Simulation summary

formula & symmetry & case & functional & remark & result \\
\hline
rhombohedral BaTaP$_2$ & R$\bar{3}$m, #166 & - & r²SCAN+SOC & - & density of states within about 0.2 eV of the Fermi level 0.554 states/eV per atom; mean Fermi velocity 4.258 10⁵ m/s \\
Hf4N3 & R-3m & - & PET-MAD-S 1.6 (machine-learned potential) & - & elastic constant C44 143.4 GPa; Poisson's ratio (Hill average) 0.237; longitudinal speed of sound in a polycrystal 5.196 km/s; transverse speed of sound in a polycrystal 3.052 km/s; elastic Debye temperature 426.5 K \\
orthorhombic YNiPb$_2$ & Cmcm, #63 & - & PBEsol & - & density of states within about 0.2 eV of the Fermi level 0.486 states/eV per atom \\
HfTi2Fe3Co3Ga3 & Imm2 & - & HISS & - & calculated smallest direct gap 1.445 eV \\
PbSn2CdTe4 & Pmm2 & - & HSE06 & - & calculated band gap 0.00 eV \\
HfV & Pm-3m & spins up-up-down-down & OFR2 & doubtful & energy relative to the parallel start -86.82 meV per V atom \\
CSe2 & P42/mnm & at 2 GPa & HISS & - & calculated band gap 2.62 eV \\
trigonal CsGeSbI$_6$ & P312, #149 & - & MACE-MPA-0 (machine-learned potential) & - & elastic constant C44 2.99 GPa; Poisson's ratio (Hill average) 0.342; longitudinal speed of sound in a polycrystal 1.802 km/s; transverse speed of sound in a polycrystal 0.884 km/s; elastic Debye temperature 78.88 K \\